Mn2NiSr (R3m) | PBEsol (remark: not the ground state) | total magnetic moment per atom: 1.44 Bohr magnetons per atom
CoFeRe (P3m1) | HLE17 | total magnetic moment per atom: 1.44 Bohr magnetons per atom
Mn3Nb2Ti (P4/mmm), under uniaxial strain of +1% in the [100] direction, other dimensions fixed | AM05 | total magnetic moment per atom: 0.08 Bohr magnetons per atom
Ti3Cu4 (I4/mmm), -1% uniaxial strain along [001] | PBEsol+SOC | total magnetic moment per atom: 0.05 Bohr magnetons per atom
Ag2CoSnTe4 (I-42m) | PBEsol+SOC (remark: not the ground state) | total magnetic moment per atom: 0.32 Bohr magnetons per atom
CoNbNiSi2 (I-4m2) | HSE06 | total magnetic moment per atom: 0.39 Bohr magnetons per atom
CrH5Rb2 (P4/mmm) | HSE06 (remark: not the ground state) | total magnetic moment per atom: 0.38 Bohr magnetons per atom
Cu2O6SnTi (Pmm2) | v2-sregTM (remark: not the ground state) | total magnetic moment per atom: 0.20 Bohr magnetons per atom
AgCuMn2O4 (P-6m2) | optB86b-vdW (remark: not the ground state) | total magnetic moment per atom: 1.00 Bohr magnetons per atom
dimanganese arsenide (P4/nmm) | AM05 | total magnetic moment per atom: 1.62 Bohr magnetons per atom
CoNi2 (I4/mmm), +1% biaxial strain in the (001) plane | LDA | total magnetic moment per atom: 1.01 Bohr magnetons per atom
antiperovskite tetramanganese nitride (Pm-3m), pressure: 6 GPa | PBEsol | total magnetic moment per atom: 0.32 Bohr magnetons per atom [observed: Mn4N (Pm-3m) at ambient pressure: saturation moment per atom 0.2 μB (0 K)]
FePb2 (Fmmm) | LDA | total magnetic moment per atom: 0.00 Bohr magnetons per atom
Ga2LaTi2 (I4/mmm) | r2SCAN+SOC | total magnetic moment per atom: 0.47 Bohr magnetons per atom
Au2EuP2Sr (Imm2), constrained to the SrCaAu2P2 lattice | HSE06 | total magnetic moment per atom: 1.17 Bohr magnetons per atom
In2NOTi6 (Fm-3m) | r²SCAN | total magnetic moment per atom: 0.50 Bohr magnetons per atom